Calculated properties

gas-phase elimination of atomic chlorine from WCl3Br⁺ yielding WCl2Br⁺ / ωB97M-V//ωB97X-D3(BJ) (remark: not checked against measurements; a ground state's spin is unsure) / 0 K dissociation energy: 3.85 eV
N on O's site in amorphous InGaZnO4 of low density (5.24 g/cm³), at an O site originally bonded to Zn at 1.99 Å, Zn at 2.00 Å, In at 2.05 Å, In at 2.16 Å / HSE06 (relaxed in HSE06) (remark: a learned potential made the glass; not checked against measurements, and a related check on crystals missed; one site in one model) / (+1/0) charge transition level below the CBM: 0.87 eV / (0/-1) charge transition level below the CBM: 1.07 eV / (+1/-1) charge transition level above the VBM: 1.52 eV / (+1/0) charge transition level above the VBM: 1.62 eV / (0/-1) charge transition level above the VBM: 1.41 eV
tetragonal Al3Ta [I4/mmm], antisite tantalum on the aluminum sublattice (TaAl), multiplicity 2, point symmetry D_4h, Strukturbericht D0_22 / RPBE + dilute-defect thermodynamics (remark: not checked against measurements) / Arrhenius formation energy at 300 °C at exact stoichiometry: 1.16 eV / effective defect formation energy E_f,eff from the local Arrhenius slope of concentration at 300 °C, off-stoichiometric with 0.2 at.% excess Al: 2.71 eV / effective defect formation energy E_f,eff from the local Arrhenius slope of concentration at 300 °C, off-stoichiometric with 0.2 at.% excess Ta: 0.00 eV
Zr2InN MAX phase, cell and coordinates from the r²SCAN meta-GGA / r2SCAN + spin-orbit coupling + Boltzmann transport with a constant relaxation time (remark: the same calculation in r2SCAN missed its lab check on Hall coefficients for a constant mean free path) / low-field Hall coefficient R0 for H ∥ a at T = 295 K: -6.77 ×10⁻¹⁰ m³/C / RH (ordinary, B → 0, B ∥ c, T = 295 K, negative if electron-like): -4.12 ×10⁻¹⁰ m³/C / ordinary Hall effect (OHE) coefficient averaged over orientations at 295 K (weak field, negative for electrons): -5.89 ×10⁻¹⁰ m³/C
thermal ALD of Ir on Ir(211) from Ir(CH2CHCH2)3, then O2, then H2, doses: 10 Pa for 2 s then 100 Pa for 10 s then 100 Pa for 10 s, with 5 s purges / a mean-field microkinetic model on RPBE//rev-vdW-DF2 (worse than guessing on published processes) (remark: this model missed its lab check; every site acts as a step edge in the model; the precursor already loosens a ligand as it lands; the model has no sink for the precursor's carbon, so any that stays limits growth) / minimum temperature of the ALD window, scanned from 50 to 400 °C: 50 °C
amorphous In-Ga-Zn oxide (In:Ga:Zn = 5:1:3), H atom (of a hydroxyl; nearest O at 1.002 and 1.67 Å; its O has Ga at 1.92 Å (which has 4 O), Zn at 2.04 Å (4 O), In at 2.47 Å (6 O)) at interstitial H (charge +1; as a hydroxyl; nearest metals Zn at 2.2 Å, Ga at 2.4 Å, In at 2.5 Å, In at 2.8 Å and In at 2.9 Å) / HSE06 on r2SCAN geometries (remark: such values missed their lab check, which had only other elements; a learned potential made the glass) / ²H quadrupole coupling C_Q (eQV_zz/h): 0.184 MHz / quadrupolar asymmetry: 0.09
SiHCH3* → CH3* + SiH* step on the Ni-terminated (100) facet of δ-Ni2Si, indexed with b < a < c / harmonic transition-state theory on RPBE//rev-vdW-DF2 / log₁₀ of the forward rate constant kf (s⁻¹) at 200 °C: 1.5 / log₁₀ of the forward rate constant kf (s⁻¹) at 300 °C: 3.4 / log₁₀ of the forward rate constant kf (s⁻¹) at 400 °C: 4.8 / log10 of the reverse reaction rate per site in s⁻¹ at unit coverages and 300 °C: 8.5
a-In-Ga-O (cation ratio In:Ga = 1:2), Ga atom (neighbours O at 1.87, 1.89 and 1.90 Å; H at 1.55 Å; nearest metal In at 3.02 Å; 1.55 Å from the defect) at interstitial H (charge -1; as H on metal; nearest metals Ga at 1.5 Å, In at 3.0 Å, In at 3.0 Å, Ga at 3.1 Å and Ga at 3.2 Å) / r2SCAN ΔSCF (remark: not checked against measurements; a learned potential made the glass; usually not the lowest form at this charge; without the cell's charged background, about 0.2 eV higher per unit of positive charge) / ΔBE(Ga 2p) relative to the Ga mean in the defect-free film: 0.01 eV